r²SCAN gives CaNi3B2 in P6422 a mean Bader basin volume (Ca) of 11.3 Å³, a mean Bader basin volume (Ni) of 11.9 Å³ and a mean Bader basin volume (B) of 8.6 Å³.
r²SCAN gives orthorhombic Ba2Zn5Ge3 in Ibam a mean Bader basin volume (Ba) of 25.6 Å³, a mean Bader basin volume (Zn) of 18.0 Å³ and a mean Bader basin volume (Ge) of 24.8 Å³.
r²SCAN gives body-centered cubic elemental potassium a mean Bader basin volume (K) of 65.2 Å³.
r²SCAN predicts that orthorhombic Sr3Ga3Al2 in Pnma has a mean Bader basin volume (Sr) of 21.5 Å³, a mean Bader basin volume (Ga) of 35.4 Å³ and a mean Bader basin volume (Al) of 19.9 Å³.
r²SCAN predicts that hexagonal InNbS2 in P63/mmc has a mean Bader basin volume (In) of 24.7 Å³, a mean Bader basin volume (Nb) of 13.2 Å³ and a mean Bader basin volume (S) of 21.7 Å³.
r2SCAN+rVV10 predicts that rhombohedral Mg6Sb5 in R-3c has a mean Bader basin volume (Mg) of 8.1 Å³ and a mean Bader basin volume (Sb) of 52.2 Å³.
r²SCAN gives orthorhombic LaAu5Ga3 in Cmcm a mean Bader basin volume (La) of 23.7 Å³, a mean Bader basin volume (Au) of 23.3 Å³ and a mean Bader basin volume (Ga) of 14.0 Å³.
r²SCAN predicts that AgBiGe2O6 in C2/c has a mean Bader basin volume (Ag) of 19.4 Å³, a mean Bader basin volume (Bi) of 17.5 Å³, a mean Bader basin volume (Ge) of 8.1 Å³ and a mean Bader basin volume (O) of 15.1 Å³.
r²SCAN gives Na3MoO3F3 in R3 a mean Bader basin volume (Na) of 8.3 Å³, a mean Bader basin volume (Mo) of 9.0 Å³, a mean Bader basin volume (O) of 17.0 Å³ and a mean Bader basin volume (F) of 15.4 Å³.
r²SCAN gives tetragonal Ru4PdGa5 in P4/mmm a mean Bader basin volume (Ru) of 16.2 Å³, a mean Bader basin volume (Pd) of 16.7 Å³ and a mean Bader basin volume (Ga) of 11.0 Å³.
r2SCAN+rVV10 predicts that triclinic C2H3AgN3O4Re in P-1 has a mean Bader basin volume (Ag) of 20.2 Å³, a mean Bader basin volume (Re) of 11.3 Å³, a mean Bader basin volume (C) of 8.0 Å³, a mean Bader basin volume (O) of 16.6 Å³, a mean Bader basin volume (N) of 12.1 Å³ and a mean Bader basin volume (H) of 4.2 Å³.
r2SCAN+U predicts that Ba3NiGe2O8 in P-3m1 has a mean Bader basin volume (Ba) of 22.7 Å³, a mean Bader basin volume (Ni) of 9.1 Å³, a mean Bader basin volume (Ge) of 7.7 Å³ and a mean Bader basin volume (O) of 14.4 Å³.
r²SCAN gives monoclinic Ag8Au3 in C2/m a mean Bader basin volume (Ag) of 16.4 Å³ and a mean Bader basin volume (Au) of 19.8 Å³.
r²SCAN gives tetragonal SrMgAgAu2 in I-4m2 a mean Bader basin volume (Sr) of 19.2 Å³, a mean Bader basin volume (Mg) of 7.2 Å³, a mean Bader basin volume (Ag) of 25.0 Å³ and a mean Bader basin volume (Au) of 31.7 Å³.
r²SCAN predicts that orthorhombic Ba3Pt3Zn2 in Cmcm has a mean Bader basin volume (Ba) of 27.7 Å³, a mean Bader basin volume (Pt) of 32.4 Å³ and a mean Bader basin volume (Zn) of 18.6 Å³.
r2SCAN+rVV10 predicts that Rb3U2NpSe6 in C2/m has a mean Bader basin volume (Rb) of 28.6 Å³, a mean Bader basin volume (U) of 23.0 Å³, a mean Bader basin volume (Np) of 22.7 Å³ and a mean Bader basin volume (Se) of 38.4 Å³.